Simulation summary

| compound | symmetry | system | theory | remark | result |
|---|---|---|---|---|---|
| wurtzite AlN | P63mc | Y on Al's site next to Zr on Al's site, charge -1, spin 1, about Cs symmetry | r2SCAN on HSE06 geometries | sensitive to the k-mesh | total aluminum spin population 0.29 electrons; total nitrogen spin population 0.48 electrons; total yttrium spin population 0.34 electrons; total zirconium spin population 0.89 electrons |
| corundum (alumina) | - | defect pair of a silicon atom occupying an aluminum lattice site and a chlorine atom occupying an oxygen lattice site, defect charge -1, electron spin 1/2, point symmetry ~C1 | PBEsol on HSE06 geometries | - | total aluminum spin population 0.09 electrons; total chlorine spin population 0.07 electrons; total oxygen spin population 0.32 electrons; total silicon spin population 0.52 electrons |